Compound  Space group  Case  Method  Remark  Result
OsPS  #14  p-type carriers  HSE06 + SOC  -  Seebeck coefficient α for a doping density of 1e+18/cm³ at room temperature 640 μV/K; Seebeck coefficient α for a doping density of 1e+19/cm³ at room temperature 445 μV/K; Seebeck coefficient α for a doping density of 1e+20/cm³ at room temperature 269 μV/K; Seebeck coefficient α for a doping density of 1e+21/cm³ at room temperature 121 μV/K
CaLaCuSe₂S  #63  n-type carriers  r2SCAN + SOC  -  Seebeck coefficient α for a doping density of 1e+18/cm³ at room temperature -481 μV/K; Seebeck coefficient α for a doping density of 1e+19/cm³ at room temperature -285 μV/K; Seebeck coefficient α for a doping density of 1e+20/cm³ at room temperature -111 μV/K; Seebeck coefficient α for a doping density of 1e+21/cm³ at room temperature -26 μV/K
La5O2NS4  C2/m  electrons  HSE06 + SOC  -  Seebeck coefficient α for a doping density of 1e+18/cm³ at room temperature -527 μV/K; Seebeck coefficient α for a doping density of 1e+19/cm³ at room temperature -331 μV/K; Seebeck coefficient α for a doping density of 1e+20/cm³ at room temperature -158 μV/K; Seebeck coefficient α for a doping density of 1e+21/cm³ at room temperature -44 μV/K
SrGaAlTe₄  #125  n-type carriers  HSE06 + SOC  -  Seebeck coefficient α for a doping density of 1e+18/cm³ at room temperature -320 μV/K; Seebeck coefficient α for a doping density of 1e+19/cm³ at room temperature -141 μV/K; Seebeck coefficient α for a doping density of 1e+20/cm³ at room temperature -38 μV/K
RhSbP  #14  p-type carriers  HSE06 + SOC  -  Seebeck coefficient α for a doping density of 1e+18/cm³ at room temperature 464 μV/K; Seebeck coefficient α for a doping density of 1e+19/cm³ at room temperature 276 μV/K; Seebeck coefficient α for a doping density of 1e+20/cm³ at room temperature 135 μV/K; Seebeck coefficient α for a doping density of 1e+21/cm³ at room temperature 53 μV/K
ordered CdTe₀.₇₅Se₀.₂₅  #160  n-type carriers  r2SCAN + SOC  The undoped crystal's own electrons and holes change the coefficient by 10 μV/K or more up to 10¹⁸ per cm³ at 900 K, and the second set's often at heavier doping and lower temperature too. Those values hang on the gap, and on giving electrons and holes the same relaxation time. r2SCAN usually makes a gap too narrow. HSE06 gives these bands a gap of 0.91 eV  Seebeck coefficient α for a doping density of 1e+18/cm³ at room temperature -200 μV/K; Seebeck coefficient α for a doping density of 1e+19/cm³ at room temperature -68 μV/K; Seebeck coefficient α for a doping density of 1e+20/cm³ at room temperature -22 μV/K
massicot (lead monoxide)  -  n-type carriers  HSE06 + SOC  -  Seebeck coefficient α for a doping density of 1e+18/cm³ at room temperature -484 μV/K; Seebeck coefficient α for a doping density of 1e+19/cm³ at room temperature -288 μV/K; Seebeck coefficient α for a doping density of 1e+20/cm³ at room temperature -118 μV/K; Seebeck coefficient α for a doping density of 1e+21/cm³ at room temperature -24 μV/K
Ca₂Ti₃O₈  #12  n-type carriers  r2SCAN + SOC  -  Seebeck coefficient α for a doping density of 1e+18/cm³ at room temperature -672 μV/K; Seebeck coefficient α for a doping density of 1e+19/cm³ at room temperature -475 μV/K; Seebeck coefficient α for a doping density of 1e+20/cm³ at room temperature -283 μV/K; Seebeck coefficient α for a doping density of 1e+21/cm³ at room temperature -119 μV/K
Sr₆CaZr(BO₃)₆  #148  n-type carriers  HSE06 + SOC  The electrons are so heavy that they may hop rather than move in bands, which the calculation assumes  Seebeck coefficient α for a doping density of 1e+18/cm³ at room temperature -707 μV/K; Seebeck coefficient α for a doping density of 1e+19/cm³ at room temperature -509 μV/K; Seebeck coefficient α for a doping density of 1e+20/cm³ at room temperature -316 μV/K; Seebeck coefficient α for a doping density of 1e+21/cm³ at room temperature -139 μV/K
Ba₃Sc₂WO₉  #164  p-type carriers  r2SCAN + SOC  -  Seebeck coefficient α for a doping density of 1e+18/cm³ at room temperature 696 μV/K; Seebeck coefficient α for a doping density of 1e+19/cm³ at room temperature 500 μV/K; Seebeck coefficient α for a doping density of 1e+20/cm³ at room temperature 314 μV/K; Seebeck coefficient α for a doping density of 1e+21/cm³ at room temperature 159 μV/K
Ag2MgInF7  Imma  holes  r2SCAN + SOC  The holes are so heavy that they may hop rather than move in bands, which the calculation assumes  Seebeck coefficient α for a doping density of 1e+18/cm³ at room temperature 838 μV/K; Seebeck coefficient α for a doping density of 1e+19/cm³ at room temperature 640 μV/K; Seebeck coefficient α for a doping density of 1e+20/cm³ at room temperature 442 μV/K; Seebeck coefficient α for a doping density of 1e+21/cm³ at room temperature 243 μV/K
samarium(III) arsenate  #141  p-type carriers  r2SCAN + SOC  -  Seebeck coefficient α for a doping density of 1e+18/cm³ at room temperature 779 μV/K; Seebeck coefficient α for a doping density of 1e+19/cm³ at room temperature 581 μV/K; Seebeck coefficient α for a doping density of 1e+20/cm³ at room temperature 383 μV/K; Seebeck coefficient α for a doping density of 1e+21/cm³ at room temperature 188 μV/K
RbLi(BH₄)₂  #36  p-type carriers  HSE06 + SOC  The holes are so heavy that they may hop rather than move in bands, which the calculation assumes  Seebeck coefficient α for a doping density of 1e+18/cm³ at room temperature 829 μV/K; Seebeck coefficient α for a doping density of 1e+19/cm³ at room temperature 630 μV/K; Seebeck coefficient α for a doping density of 1e+20/cm³ at room temperature 432 μV/K; Seebeck coefficient α for a doping density of 1e+21/cm³ at room temperature 234 μV/K
Y₂ZnO₄  #12  n-type carriers  r2SCAN + SOC  -  Seebeck coefficient α for a doping density of 1e+18/cm³ at room temperature -422 μV/K; Seebeck coefficient α for a doping density of 1e+19/cm³ at room temperature -230 μV/K; Seebeck coefficient α for a doping density of 1e+20/cm³ at room temperature -79 μV/K
La2GeMoO8  I-4  holes  HSE06 + SOC  -  Seebeck coefficient α for a doping density of 1e+18/cm³ at room temperature 771 μV/K; Seebeck coefficient α for a doping density of 1e+19/cm³ at room temperature 573 μV/K; Seebeck coefficient α for a doping density of 1e+20/cm³ at room temperature 375 μV/K; Seebeck coefficient α for a doping density of 1e+21/cm³ at room temperature 181 μV/K
Ba2CaMgAl2F14  C2/c  holes  HSE06 + SOC  The holes are so heavy that they may hop rather than move in bands, which the calculation assumes  Seebeck coefficient α for a doping density of 1e+18/cm³ at room temperature 764 μV/K; Seebeck coefficient α for a doping density of 1e+19/cm³ at room temperature 566 μV/K; Seebeck coefficient α for a doping density of 1e+20/cm³ at room temperature 368 μV/K; Seebeck coefficient α for a doping density of 1e+21/cm³ at room temperature 176 μV/K
Ca₃ZnON₂  #123  n-type carriers  r2SCAN + SOC  The undoped crystal's own electrons and holes change the coefficient by 10 μV/K or more up to 10¹⁹ per cm³ at 900 K, and the second set's often at heavier doping and lower temperature too. Those values hang on the gap, and on giving electrons and holes the same relaxation time. r2SCAN usually makes a gap too narrow. HSE06 gives these bands a gap of 1.47 eV  Seebeck coefficient α for a doping density of 1e+18/cm³ at room temperature -591 μV/K; Seebeck coefficient α for a doping density of 1e+19/cm³ at room temperature -394 μV/K; Seebeck coefficient α for a doping density of 1e+20/cm³ at room temperature -206 μV/K; Seebeck coefficient α for a doping density of 1e+21/cm³ at room temperature -59 μV/K
CsHSi₂O₅  #62  p-type carriers  HSE06 + SOC  The holes are so heavy that they may hop rather than move in bands, which the calculation assumes  Seebeck coefficient α for a doping density of 1e+18/cm³ at room temperature 743 μV/K; Seebeck coefficient α for a doping density of 1e+19/cm³ at room temperature 545 μV/K; Seebeck coefficient α for a doping density of 1e+20/cm³ at room temperature 346 μV/K; Seebeck coefficient α for a doping density of 1e+21/cm³ at room temperature 146 μV/K
CdC₂H₃PO₃·H₂O  #31  p-type carriers  r2SCAN + SOC  -  Seebeck coefficient α for a doping density of 1e+18/cm³ at room temperature 635 μV/K; Seebeck coefficient α for a doping density of 1e+19/cm³ at room temperature 437 μV/K; Seebeck coefficient α for a doping density of 1e+20/cm³ at room temperature 242 μV/K; Seebeck coefficient α for a doping density of 1e+21/cm³ at room temperature 77 μV/K
ordered ZnTe₀.₅Se₀.₅  #115  p-type carriers  r2SCAN + SOC  -  Seebeck coefficient α for a doping density of 1e+18/cm³ at room temperature 390 μV/K; Seebeck coefficient α for a doping density of 1e+19/cm³ at room temperature 216 μV/K; Seebeck coefficient α for a doping density of 1e+20/cm³ at room temperature 108 μV/K; Seebeck coefficient α for a doping density of 1e+21/cm³ at room temperature 35 μV/K
3R-silver gallate  -  p-type carriers  r2SCAN + SOC  The undoped crystal's own electrons and holes change the coefficient by 10 μV/K or more up to 10¹⁸ per cm³ at 900 K, and the second set's often at heavier doping and lower temperature too. Those values hang on the gap, and on giving electrons and holes the same relaxation time. r2SCAN usually makes a gap too narrow. HSE06 gives these bands a gap of 2.01 eV  Seebeck coefficient α for a doping density of 1e+18/cm³ at room temperature 696 μV/K; Seebeck coefficient α for a doping density of 1e+19/cm³ at room temperature 498 μV/K; Seebeck coefficient α for a doping density of 1e+20/cm³ at room temperature 302 μV/K; Seebeck coefficient α for a doping density of 1e+21/cm³ at room temperature 130 μV/K
NaEr(PO₄)F  #12  p-type carriers  DFT-HSE06  The holes are so heavy that they may hop rather than move in bands, which the calculation assumes  Seebeck coefficient α for a doping density of 1e+18/cm³ at room temperature 806 μV/K; Seebeck coefficient α for a doping density of 1e+19/cm³ at room temperature 608 μV/K; Seebeck coefficient α for a doping density of 1e+20/cm³ at room temperature 410 μV/K; Seebeck coefficient α for a doping density of 1e+21/cm³ at room temperature 216 μV/K
wurtzite cadmium(II) oxide  -  p-type carriers  r2SCAN + SOC  The undoped crystal's own electrons and holes change the coefficient by 10 μV/K or more up to 10¹⁹ per cm³ at 300 K, up to 10²⁰ at 600 K and up to 10²⁰ at 900 K, and the second set's often at heavier doping and lower temperature too. Those values, of which some even have their sign reversed, hang on the gap, and on giving electrons and holes the same relaxation time. r2SCAN usually makes a gap too narrow. HSE06 gives these bands a gap of 1.10 eV  Seebeck coefficient α for a doping density of 1e+18/cm³ at room temperature 78 μV/K; Seebeck coefficient α for a doping density of 1e+19/cm³ at room temperature 392 μV/K; Seebeck coefficient α for a doping density of 1e+20/cm³ at room temperature 226 μV/K; Seebeck coefficient α for a doping density of 1e+21/cm³ at room temperature 80 μV/K
KNaS  #62  n-type carriers  HSE06 + SOC  -  Seebeck coefficient α for a doping density of 1e+18/cm³ at room temperature -340 μV/K; Seebeck coefficient α for a doping density of 1e+19/cm³ at room temperature -157 μV/K; Seebeck coefficient α for a doping density of 1e+20/cm³ at room temperature -44 μV/K